Crystal & Symmetry & Case & Method & Calculated band gap [eV] & experiment \\
\hline
VPt3 & Pm-3m & -1.5% uniaxial strain along [001] & PBEsol+DMFT & 0.00 & - \\
In6WO12 & R-3 & -3% biaxial strain in the (0001) plane & B3LYP & 4.17 & - \\
tetragonal NaCa$_3$Zn$_2$ & P4mm & - & PBEsol+U & 0.00 & - \\
PrMnSi & P4/nmm & on the lattice of PrRhSi & PBEsol+SOC & 0.00 & - \\
monoclinic PbCl$_4$ & C2/c & external pressure of 3 GPa & LDA+SOC & 1.13 & - \\
CaIrGe2 & R-3m & on the lattice of SrIrGe2 & hybrid DFT (HSE06) & 0.00 & - \\
TaRuNiCu & I-4m2 & - & r2SCAN+rVV10 & 0.00 & - \\
MnAsSe4 & P-1 & - & vdW-DF-cx & 0.00 & - \\
orthorhombic CaYC$_4$ & Cmmm & uniaxially strained by +2% along [001] & DFT (r2SCAN) & 0.00 & - \\
tetragonal NiCu$_4$ & I4/m & at the lattice parameters of PdCu$_4$ & hybrid DFT (HSE06) & 0.00 & unstrained Cu0.8Ni0.2 (alloy): band gap 0 eV (metallic, no gap) \\
tetragonal CaIrMnSi$_2$ & I-4m2 & - & hybrid DFT (HSE06) & 0.00 & - \\
chalcopyrite ZnGeP$_2$ & I-42d & +3.6% biaxial strain parallel to (001) & evGW@r2SCAN & 1.59 & unstrained ZnGeP2 (I-42d): band gap 2.2 eV \\
tetragonal LuTi$_2$InC & P4/mmm & at the lattice parameters of ScTi$_2$InC & hybrid DFT (HSE06) & 0.00 & - \\
BeHgZnTe3 & Imm2 & - & hybrid DFT (HSE06) & 1.64 & - \\
monoclinic FrTl$_2$NbSeS$_3$ & Cm & - & hybrid DFT (HSE06) & 2.74 & - \\
rhombohedral Mg$_3$Nb$_2$O$_8$ & R-3m & - & DFT (r2SCAN) & 4.95 & - \\